First-principles data

| compound | symmetry | method | input bandgap (HSE06+SOC) [eV] |
|---|---|---|---|
| Zn2Ge3O8 | P4_332 | r2SCAN's bands fitted to HSE06's (with spin-orbit coupling) | 4.58 |